Simulation summary

V,N-codoped polar orthorhombic ZrO$_{2}$ (Pca2₁) with V on 6.25% of cation sites and N on 3.12% of anion sites, σ = 0, single SQS configuration, Zr$_{30}$V$_{2}$O$_{62}$N$_{2}$; LDA (remark: not checked against measurements); lattice constant a 5.218 Å; lattice constant b 4.997 Å; lattice constant c 5.020 Å
ZB AlN containing 8.33% lithium and 16.7% hafnium (cation basis), σ = 0, single SQS configuration, Al$_{36}$Hf$_{8}$Li$_{4}$N$_{48}$; r2SCAN+rVV10 (remark: not checked against measurements); lattice constant a 4.477 Å
perovskite-phase GdScO$_{3}$, film orientation: (110), biaxial strain: 0%, SG: P$\bar{1}$, axes: pseudocubic, a ≤ b; LDA (remark: not checked against measurements); lattice constant a 3.900 Å; lattice constant b 3.907 Å; lattice constant c 3.904 Å; volume per formula unit 59.45 Å³; mean bond angle at the anions that join octahedra 141.4 degrees; largest deviation of a cell angle from 90° 1.5 degrees
cubic silicon carbide (F$\bar{4}$3m, #216), constant negative pressure, P = −2 GPa; r2SCAN; lattice constant a 4.368 Å [experimental value: SiC (3C, F-43m) at ambient pressure: a = 4.36 Å (300 K)]